{"formula": "TiMnPtIn", "sg": "F4̄3m, cubic", "case": "fixed TiMnPtAl cell", "xc": "DFT-HSE06", "remark": "doubtful: a missing or small moment may come from starting with too little spin, or none", "largest spin moment on one atom [μB]": 0.001}
{"formula": "KGeBiI6", "sg": "P312", "xc": "PET-OMat-S+D3(BJ) (machine-learned potential)", "elastic constant C44 [GPa]": 4.79, "Poisson's ratio (Hill average)": 0.370, "longitudinal speed of sound in a polycrystal [km/s]": 2.018, "transverse speed of sound in a polycrystal [km/s]": 0.915, "elastic Debye temperature [K]": 87.73}
{"formula": "Rb₂ZrI₃Br₃", "sg": "R3̄m, rhombohedral", "case": "1 GPa", "xc": "DFT-r2SCAN", "calculated band gap [eV]": 2.10}
{"formula": "HfOS", "sg": "P2₁3, cubic", "xc": "DFT-r2SCAN", "remark": "without LO-TO splitting", "highest zone-center phonon [cm⁻¹]": 597}
{"formula": "Mn₂NiGe", "sg": "P4/mmm, tetragonal", "xc": "DFT-r2SCAN", "magnetic moment [μB per atom]": 1.95}
{"formula": "C10H7N3", "sg": "P-1", "case": "-1.2% biaxial strain in the (010) plane", "xc": "rVV10", "remark": "doubtful", "electron effective mass [electron masses]": 3.07}
{"formula": "NaBe₂Zn₂P₃", "sg": "C2/m, monoclinic", "case": "R3̄m ordering, 67% unlike pairs", "xc": "PBE0-1/3", "onset of strong absorption (10 per μm) [eV]": 3.538, "reflectance at 589 nm [%]": 22.85, "refractive index at 589 nm": 2.831, "extinction coefficient at 589 nm": 0.000, "refractive index at 193 nm": 3.778, "extinction coefficient at 193 nm": 2.999}
{"formula": "BiFeO3", "sg": "P4mm", "case": "-1.5% uniaxial strain along [100]", "xc": "DFT-HSE06", "magnetic moment [μB per atom]": 0.00, "experiment": "BiFeO3 (perovskite): saturation moment per atom 0.01 μB (in a saturating field, 5 K, weak ferromagnetism of canted antiferromagnet, epitaxial film, SQUID magnetometry)"}
{"formula": "NbAg₃", "sg": "P4/nmm, tetragonal", "case": "-1% axial strain in the [001] direction", "xc": "DFT-r2SCAN", "lattice constant a [Å]": 2.838, "lattice constant c [Å]": 17.23, "density [g/cm³]": 9.967, "mean distance to the nearest neighbour [Å]": 2.838, "shortest distance from Nb to its first shell of neighbours [Å]": 2.838, "longest distance from Nb to its first shell of neighbours [Å]": 3.022}
{"formula": "InAl₄AsSb₄", "sg": "Imm2, orthorhombic", "xc": "PET-OMAD-S (machine-learned potential)", "remark": "without LO-TO splitting", "highest zone-center phonon [cm⁻¹]": 334}
{"formula": "IrHgSe₄", "sg": "P2/m, monoclinic", "case": "fixed IrHgS₄ cell", "xc": "DFT-PBEsol", "mean distance to the nearest neighbour [Å]": 2.453, "mean distance from the Se site to its 3 nearest neighbours [Å]": 2.494}
{"formula": "HfZrO₄", "sg": "Pc, monoclinic", "xc": "HSE06@PBE", "calculated band gap [eV]": 5.95}
{"formula": "RhCu₅", "sg": "R32, rhombohedral", "xc": "DFT-HSE06", "volume [Å³ per atom]": 12.3}
{"formula": "Hf₂TiO₅", "sg": "Cmc2₁, orthorhombic", "case": "4 GPa", "xc": "PBEsol+DMFT", "largest lasting moment of a d shell in the paramagnet [μB]": 1.867, "largest instantaneous moment of a d shell [μB]": 2.027}
{"formula": "SnZr₂Se₃Te₃", "sg": "P3m1, trigonal", "xc": "r²SCAN+rVV10", "density [g/cm³]": 5.961, "mean distance to the nearest neighbour [Å]": 2.799, "lattice constant a [Å]": 3.898, "lattice constant c [Å]": 19.50, "mean distance from the Sn site to its 6 nearest neighbours [Å]": 2.738}
{"formula": "rock-salt TaC", "sg": "Fm-3m", "case": "+1.6% biaxial strain in the (001) plane, other dimensions held", "xc": "MACE-MPA-0 (machine-learned potential)", "energy relative to the unstrained cell [meV/atom]": 15.85, "mean in-plane stress, positive in tension [GPa]": 13.57}